1. NiZnNa2F6 in P2_1/c: r2SCAN+U mean spins with what they induce (Ni) 2 μB